r2SCAN run on amorphous InGaZnO₄, O atom (bonded to 1 In, 2 Ga and 1 Zn; 2.63 Å from the defect) at an O vacancy (charge 0; the missing O was bonded to 2 In and 1 Ga; nearest metals In at 1.4 Å, Ga at 1.7 Å, In at 2.2 Å, Ga at 3.7 Å and Ga at 3.7 Å) (remark: not checked against measurements; a learned potential made the glass; with the core hole its sign may differ) finished: initial-state O 1s core-level binding energy shift relative to the O average in the defect-free film = 0.85 eV, initial-state O 1s core-level binding energy shift relative to the same atom in the defect-free structure = 0.30 eV